[r2SCAN+rVV10] model SiOCH: methylated a-SiO2, 2.8 Si-CH3 nm⁻², 1.4 OH nm⁻², reaction OH* + aniline → NHPh* + H2O, supercell area of 1.45 nm² (remark: one patch of a glass that a learned potential made; the slab may have a lower form): Bader charge of the reacting Si atom at the transition state = 3.32 e, Bader charge of the reacting O atom at the transition state = -1.29 e, Bader charge of the reacting N atom at the transition state = -1.47 e, Bader charge of the reacting H atom at the transition state = 0.57 e
[r2SCAN+rVV10] amorphous Si3N4 with 4.3 NH2 and 4.3 NH per nm², reaction [C2H3O2]* + HfCpCl3 → Cl* + [C2H3O2]Hf(C5H5)Cl2 (HfCpCl3 = trichloro(cyclopentadienyl)hafnium) at a full inhibitor layer of acetic acid (bound by AcOH + NH2* → C2H3O2* + NH3; 4.3 per nm²), less one molecule per cell,, 1.16 nm² cell (remark: one patch of a glass that a learned potential made; the slab has a lower form): Bader charge of the reacting Si atom at the transition state = 3.07 e, Bader charge of the reacting O atom at the transition state = -1.32 e, Bader charge of the reacting Hf atom at the transition state = 2.43 e, Bader charge of the reacting Cl atom at the transition state = -0.70 e